Calculated properties

compound, case, functional, remark, added area-specific resistance vs. the undoped boundary [fΩ m²], specific resistance (resistance × area) [fΩ m²], average electron reflection coefficient [%], G/A (Landauer) [×10¹⁵ S/m²]
Mg at the Σ9 symmetric tilt GB in fcc Ir with boundary plane (221) and tilt axis [1-10], "substituted for Ir, areal solute concentration 1.13 atoms/nm²", PBEsol + Landauer transport, the same calculation in r2SCAN missed its lab check on pure metals' clean boundaries; may not be converged, 0.079, 0.689, 57.6, 0.8370